| formula | case | method | remark | Al 2p3/2 binding energy (referenced to the vacuum level of the adsorbate-free surface, calibrated to one measured line) [eV] |
|---|---|---|---|---|
| non-crystalline Al2O3 carrying 7.2 fluorine atoms per nm² of surface | surface Al atom (bonded to 3 O and F, and to C of the adsorbate; 1.4 Å below the adsorbate-free surface's top heavy atom) beside reacted GaMe3 (split into C2H6Ga (on F) and CH3 (on Al)), coverage 0.90 per nm² | HSE06 ΔSCF on r2SCAN+rVV10 geometries | its lab check passed, but had no case like this; one small patch, and a learned potential made the glass; the surface is metastable, as it has a lower form; its calibration, in a metal, may not carry over; other products may be lower | 81.00 |